First-principles data

Nb4Ti2ZrHfGe4 (Amm2) by BEEF-vdW (remark: doubtful: it includes the strain energy of another functional's geometry) => HfTiNb2Ge2–ZrTiNb2Ge2 mixing energy (I4mm endmembers as reference) 0.221 meV atom⁻¹